Computed values

DD-RSH-CAM gives a substitutional phosphorus impurity at the oxygen site (P_O) in orthorhombic ZnMgO2 in Pmc21, no. 26 (an ordered alloy, on the 2a site with 2 Mg + 2 Zn neighbours at a mean 1.98 Å) (remark: the host's gap may be too wide; this method missed its lab check) a transition level above valence band (+5/+3) of 3.24 eV, a transition level below conduction band (+5/+3) of 2.49 eV, a transition level above valence band (+3/+1) of 3.24 eV, a transition level below conduction band (+3/+1) of 2.49 eV, a transition level above valence band (+1/0) of 3.40 eV and a transition level below conduction band (+1/0) of 2.34 eV.
r²SCAN with HSE06 band edges gives a substitutional silicon impurity at the phosphorus site (Si_P) in cubic Al3InP4 in P-43m, no. 215 (an ordered alloy) (remark: the host's gap may be too narrow; this method missed its lab check) a transition level above valence band (+1/0) of 0.22 eV, a transition level below conduction band (+1/0) of 2.18 eV, a transition level above valence band (0/-1) of 0.77 eV and a transition level below conduction band (0/-1) of 1.63 eV.
G0W0 from r²SCAN + r²SCAN relaxation energies gives a substitutional rhenium impurity at the hafnium site (Re_Hf) in ZrHfO4 in Cmmm, no. 65 (remark: spin-orbit coupling matters here, and is left out; less sure for a partly filled d or f shell; the carriers may be the host's own; a charge may not be stable; the host's gap may be too narrow; not converged with the cell's size; not checked against measurements) a transition level above valence band (-2/-3) of 5.24 eV.
HSE06 gives a hydrogen–hafnium defect pair (H_i–Hf_Al) in α-Al2O3 in R-3c, no. 167 (in its lowest form at each charge) (remark: the pair may not be bound; not checked against measurements) a transition level above valence band (+2/0) of 4.28 eV, a pressure coefficient of the transition level's height above the valence band (+2/0) of -12 meV/GPa and a pressure coefficient of the transition level's depth below the conduction band (+2/0) of 63 meV/GPa.
DD-RSH-CAM gives a substitutional nitrogen impurity at the oxygen site (N_O) in tetragonal ZrSiO4 in I41/amd, no. 141 (remark: an unsure finite-size correction; the carriers may be the host's own; a charge may not be stable; this method missed its lab check) a transition level above valence band (+5/+4) of 1.39 eV and a transition level below conduction band (+5/+4) of 6.61 eV.
r²SCAN with HSE06 band edges predicts that a substitutional vanadium impurity at the hafnium site in tetragonal HfO2 in P42/nmc, no. 137 (remark: less sure for a partly filled d or f shell; a charge may not be stable; the host's gap may be too narrow; this method missed its lab check) has a transition level above valence band (+1/0) of 2.86 eV, a transition level below conduction band (+1/0) of 3.51 eV, a transition level above valence band (0/-1) of 3.00 eV and a transition level below conduction band (0/-1) of 3.36 eV.
HSE06 on r²SCAN geometries predicts that a single interstitial Co atom in a-WO3 (mean over cells' lowest sites) (remark: not checked against measurements; a learned potential made the glass) has a transition level above valence band (+3/+2) of 1.29 eV.
HSE06 predicts that Bi on Se's site in 2H-MoSe2 in P63/mmc (remark: spin-orbit coupling matters here, and is left out; not checked against measurements) has a transition level above valence band (0/-1) of 0.22 eV and a transition level below conduction band (0/-1) of 1.19 eV.
r2SCAN predicts that a phosphorus–phosphorus defect pair (P_In–P_In) in InP (in its lowest form at each charge) (remark: one charge would lose its carrier to a band) has a transition level above valence band (0/-2) of 1.04 eV, a pressure coefficient of the transition level's height above the valence band (0/-2) of 39 meV/GPa and a pressure coefficient of the transition level's depth below the conduction band (0/-2) of 47 meV/GPa.
r2SCAN predicts that a hydrogen–titanium defect pair (H_i–Ti_Si) in 4H-SiC (on the quasi-cubic site of Si, net spin 1 μB at charge 0 and 0 μB at charge -1, in a metastable form at charge 0) (remark: one charge is never the lowest (negative U); this method missed its lab check) has a transition level above valence band (0/-1) of 0.45 eV and a transition level below conduction band (0/-1) of 2.16 eV.
r²SCAN with HSE06 band edges gives a substitutional tin impurity at the niobium site (Sn_Nb) in zeta-Nb2O5 (remark: the host's gap is unsure; the carriers probably lie mostly on the host's atoms; this method missed its lab check) a transition level above valence band (+1/-1) of 1.15 eV and a transition level below conduction band (+1/-1) of 2.91 eV.
HISS gives a vacancy–oxygen defect pair (v_Ga–O_As) in GaAs (net spin 1 μB at charge -1 and 0 μB at charge -2) (remark: this method missed its lab check) a transition level above valence band (-1/-2) of 0.70 eV and a transition level below conduction band (-1/-2) of 1.02 eV.
DD-r²SCAN gives a zirconium–aluminum defect pair (Zr_La–Al_La) in hexagonal La2O3 (in its lowest form at each charge) (remark: not checked against measurements) a transition level above valence band (+1/-1) of 5.18 eV, a pressure coefficient of the transition level's height above the valence band (+1/-1) of 8 meV/GPa and a pressure coefficient of the transition level's depth below the conduction band (+1/-1) of -5 meV/GPa.
DD-r²SCAN gives a substitutional zirconium impurity at the gallium site (Zr_Ga) in GaP (net spin 1 μB at charge 0 and 2 μB at charge -1) a transition level above valence band (0/-1) of 1.95 eV and a transition level below conduction band (0/-1) of 0.40 eV.
r2SCAN gives a substitutional cobalt impurity at the yttrium site (Co_Y) in cubic Y2O3 (in its lowest form at each charge) (remark: not checked against measurements) a transition level above valence band (0/-1) of 1.77 eV, a pressure coefficient of the transition level's height above the valence band (0/-1) of 37 meV/GPa and a pressure coefficient of the transition level's depth below the conduction band (0/-1) of -10 meV/GPa.
HSE06 gives Ru on Ti's site in rutile TiO2 in P42/mnm (net spin 1 μB at charge +3 and 2 μB at charge +2) (remark: depends on the cell's size; the host itself traps this carrier about as well) a transition level above valence band (+3/+2) of 0.41 eV and a transition level below conduction band (+3/+2) of 3.01 eV.
HSE06 predicts that a vacancy–sulfur defect pair (v_O–S_O) in β-Ga2O3 (on the O site with 3 Ga neighbours at a mean 1.91 Å and the O site with 4 Ga neighbours at a mean 2.01 Å, net spin 1 μB at charge +3 and 0 μB at charge +2) (remark: one charge is never the lowest (negative U); the same atoms are lower as another defect; the pair isn't bound at some charges) has a transition level above valence band (+3/+2) of 0.44 eV and a transition level below conduction band (+3/+2) of 3.77 eV.
G0W0 from r²SCAN + r²SCAN relaxation energies predicts that a substitutional silver impurity at the niobium site (Ag_Nb) in rhombohedral NbLiO3 in R3c, no. 161 (remark: less sure for a partly filled d or f shell; a charge may not be stable; the host's gap is unsure; not converged with the cell's size; not checked against measurements) has a transition level above valence band (0/-1) of 1.76 eV.
DD-PBE0 on r²SCAN geometries predicts that a single interstitial Mo atom in a-TiSi2O6 (mean over cells' lowest sites) (remark: not checked against measurements; a learned potential made the glass; charge or spin leaves the guest in some cells; an electronic state is unsure; this method may prefer other sites) has a transition level above valence band (+1/0) of 4.96 eV.
HSE06 predicts that a nitrogen–arsenic defect pair (N_i–As_N) in GaN (net spin 0 μB at charge +1 and 1 μB at charge 0, in a metastable form at charge +1) (remark: the pair isn't bound at some charges) has a transition level above valence band (+1/0) of 1.49 eV and a transition level below conduction band (+1/0) of 1.72 eV.
HSE06 predicts that a substitutional ruthenium impurity at the zinc site (Ru_Zn) in ZnO (net spin 4 μB at charge +2 and 5 μB at charge +1, in a metastable form at charge +2) has a transition level above valence band (+2/+1) of 1.10 eV and a transition level below conduction band (+2/+1) of 1.44 eV.
HSE06 on r²SCAN geometries predicts that interstitial Ag in a-SiCN:H with 39 at.% H (mean over cells' lowest sites) (remark: not checked against measurements; the glass is a bond-switching model) has a transition level above valence band (+1/-1) of 2.45 eV.
HISS predicts that a hafnium–germanium defect pair (Hf_Si–Ge_Si) in beta-Si3N4 (net spin 0 μB at charge 0 and 1 μB at charge -1) (remark: one charge is never the lowest (negative U); the pair isn't bound at some charges; this method missed its lab check) has a transition level above valence band (0/-1) of 5.28 eV and a transition level below conduction band (0/-1) of 1.35 eV.
r²SCAN with HSE06 band edges gives a substitutional cerium impurity at the aluminum site (Ce_Al) in Al2MgO4 spinel in Fd-3m, no. 227 (remark: less sure for a partly filled d or f shell; a charge may not be stable; the host's gap may be too narrow; not checked against measurements) a transition level above valence band (0/-1) of 7.17 eV and a transition level below conduction band (0/-1) of 0.02 eV.
HSE06 + a hydrogenic model with r²SCAN's band mass gives interstitial Li in Ga7AlAs8 in F-43m (an ordered alloy) (remark: a lower state may be missing; spin-orbit coupling matters here, and is left out; this method missed its lab check) a transition level above valence band (+1/0) of 1.48 eV and a transition level below conduction band (+1/0) of 0.00 eV.
DD-RSH-CAM predicts that the carbon interstitial (C_i) in ordered inverse spinel SnZn2O4 in P4122, no. 91 (remark: a lower state may be missing; the host's gap may be too wide; this method missed its lab check) has a transition level above valence band (+4/+2) of 3.29 eV, a transition level below conduction band (+4/+2) of 1.49 eV, a transition level above valence band (+2/0) of 4.24 eV and a transition level below conduction band (+2/0) of 0.54 eV.
r2SCAN predicts that interstitial Ga in a-SiCN:H with 21 at.% H (mean over cells' lowest sites) (remark: not checked against measurements; the glass is a bond-switching model; the guest binds to a flaw of the glass in some cells; inside a band) has a transition level above valence band (+3/+1) of -0.14 eV.
DD-RSH-CAM predicts that the boron interstitial (B_i) in triclinic Ge4SeS3 in P-1, no. 2 (an ordered alloy) (remark: a lower state may be missing; this method missed its lab check) has a transition level above valence band (+3/+1) of 0.42 eV, a transition level below conduction band (+3/+1) of 1.15 eV, a transition level above valence band (-2/-3) of 1.14 eV and a transition level below conduction band (-2/-3) of 0.43 eV.
dielectric-dependent range-separated hybrid r²SCAN predicts that an adatom of Zr on free-standing monolayer ZrNCl (β) (remark: depends on the cell's size; the same atoms are lower as another defect; such values missed their lab check) has a transition level above valence band (+2/+1) of 2.42 eV, a transition level below conduction band (+2/+1) of 1.46 eV and a transition level relative to the vacuum level (+2/+1) of -5.55 eV.
DD-RSH-CAM predicts that interstitial O in Al2SbAs in P-4m2 (an ordered alloy) (remark: a lower state may be missing; spin-orbit coupling matters here, and is left out; this method missed its lab check) has a transition level above valence band (-1/-2) of 0.92 eV and a transition level below conduction band (-1/-2) of 0.50 eV.
HSE06 on r²SCAN geometries predicts that a single interstitial Fe atom in a-Si3N4 (mean over cells' lowest sites) (remark: not checked against measurements; a learned potential made the glass; the guest binds to a flaw of the glass in some cells; charge or spin leaves the guest in some cells; inside a band) has a transition level above valence band (+3/+2) of -0.04 eV.
HSE06 predicts that Pt on Si's site next to Sn on Si's site in diamond cubic Si in Fd-3m (in its lowest form at each charge) (remark: the spin is unsure) has a transition level above valence band (+1/0) of 0.35 eV, a pressure coefficient of the transition level's height above the valence band (+1/0) of -8 meV/GPa and a pressure coefficient of the transition level's depth below the conduction band (+1/0) of -10 meV/GPa.